Task: estimate the hybrid DFT (HSE06) result for Na3Ca2YbBiSb2 in Amm2, No. 38.
Answer: calculated minimum direct energy gap 1.10 eV, calculated band gap including spin-orbit coupling 0.79 eV and calculated minimum vertical band gap in the presence of SOC 0.79 eV